Computed values

compound & space group & case & theory & remark & result \\
\hline
CSi2N4 & P21/m & - & HSE06@PBE & - & theoretical min. direct gap 3.960 eV \\
trigonal PtTaS2Se2 & P-3m1, trigonal & -1% biaxial strain in the (0001) plane & LDA & - & DOS within ~0.2 eV of EF 0.346 states/eV per atom \\
orthorhombic GaCuSiO4 & I212121, orthorhombic & at 3 GPa & WC & - & theoretical bandgap energy 0.5 eV \\
monoclinic Ti2SiGe & C2/m, monoclinic & - & r²SCAN & without LO-TO splitting & highest phonon wavenumber at q = 0 (without LO–TO splitting) 372 cm⁻¹ \\
tetragonal GaTiLa2O6 & P4/mmm, tetragonal & - & HSE06 & - & largest local spin magnetic moment μ_spin 0.505 μB \\
HAlO2 & Pa-3 & +2.4% uniaxial strain along [001] & PBE & - & electron band mass 0.37 m0 \\
monoclinic Zn2HgMgTe4 & Cm, monoclinic & - & PBEsol & doubtful: it includes the strain energy of another functional's geometry & formation energy per atom -0.5 eV per atom \\
Ga4Al3P3As4 & R3m & - & PET-MAD-S 1.6 (machine-learned potential) & - & single-crystal elastic constant C44 37.91 GPa \\